Calculated properties

## N_O with an additional F near the a-SiO2/a-InGaZnO4 interface, model 2, 3.5 angstroms inside the InGaZnO4 (amorphous) from interface 1
HSE06 results
remark: one site in one model; a metastable level; the glass itself may hold the carrier; includes a wider rearrangement of the stack; its depth differs with its charge; this method missed its lab check
ε(0/-1) − E_VBM, a-InGaZnO4: 2.26 eV